Calculated properties

La2CaTiO6 (space group No. 148) | MACE-MPA-0 (machine-learned potential) | volume 13.9 Å³/atom
Mn2N (space group No. 194), ε_biax = +1.2% in the (0001) plane | TPSS | density of states within about 0.2 eV of the Fermi level 0.867 states/eV per atom | energy relative to the unstrained cell 4.567 meV/atom | mean in-plane stress, positive in tension 7.065 GPa